Calculated properties

crystal  space group  system  method  remark  result  measured
ordered SnS0.75Se1.25  Pm, no. 6  two-dimensional structure, 1 layer  PBE+D3(BJ)  doubtful  electron affinity 5.15 eV  -
ordered Hf0.75Zr0.25N  C2/m, no. 12  -  PBEsol  -  θD from elastic constants 540.0 K  -
Ti4CN3  P4/mmm, no. 123  (110) slab, 10.6 Å film  WC  -  workfunction 3.11 eV  -
fluorite CdF2  Fm-3m, no. 225  (111) slab, 6.2 Å film  WC  -  ionization potential (IP) 8.22 eV  CdF2 (Fm-3m): ionisation energy = 11.7 eV (photoemission threshold, Ar-sputtered and annealed surface, UPS)
zinc-blende GaAs  F-43m, no. 216  -  PBEsol+D3(BJ)+SOC  doubtful: the gap is so narrow that the bands may be crossed or inverted  calculated minimum direct band gap 0.040 eV  band gap = 1.4 eV (300 K)
CoW  P-6m2, no. 187  (11-20) slab, 8.1 Å film  PBEsol  -  net spin moment 0.29 μB/atom  -
Cu3CdTh8  P422, no. 89  -  r2SCAN  -  near-Fermi-level density of states (DOS, window half-width ≈ 0.4 eV) 1.109 states/eV per atom; energy of mixing ΔE_mix (reference states: Th2Cu and Th2Cd, both in space group I4/mcm) 20.47 meV/atom  -
PdCoFe2  P4/mmm, no. 123  (110) slab, 3.9 Å film  PBE  -  workfunction 4.59 eV  -
Zr2InC MAX phase  P63/mmc  (10-10) surface, 5.8 Å film  PBEsol  -  workfunction 4.12 eV  -
ordered PtNiGe0.5Si1.5  Pm, no. 6  neutral Si vacancy (VSi) (next to 4 Ni, 2 Pt and 2 Si), 32-atom cell  PW91  -  near-Fermi-level density of states (DOS, window half-width ≈ 0.4 eV) 0.270 states/eV per atom  -
AgInAsCl  P3m1  Zn substituting for In, 11.1% Zn  PBEsol  -  calculated maximum bandgap in the neighbourhood of the Fermi energy 0.267 eV; calculated highest occupied to lowest unoccupied eigenvalue gap 0.000 eV  -
SnZrBa2O6  Fm-3m, no. 225  neutral Sn on the Zr site (SnZr), 40-atom cell, from the pure elements  LAK  doubtful: it includes the strain energy of another functional's geometry  ΔEf 5.63 eV  -